Simulation summary

| Compound | Case | Functional | Remark | Minimum N–Si bond length [angstrom] | d_max(N–Si) [angstrom] | N–Si(ads) bond length [angstrom] |
|---|---|---|---|---|---|---|
| bare β-Si3N4(0001) | surface N atom (bonded to 2 Si, and to Si of the adsorbate; 0.2 Å below the adsorbate-free surface's top heavy atom; one of 2 alike) beside reacted trisilylamine (split into H6NSi3 (on N and Si) and 3 × H (on Si)), coverage 0.67 per nm² | r²SCAN+rVV10 | the surface is metastable, as it has a lower form; other products may be lower | 1.68 | 1.80 | 1.78 |